DFT results

With r²SCAN, we obtain for VNiGa (space group I4mm) a formation energy per atom of -0.28 eV per atom. Calculations on a neutral Fe vacancy in TaFe2Al (space group P4/mmm) (32-atom cell, from the pure elements) with r²SCAN yield an E$_{form}$ of 1.31 eV.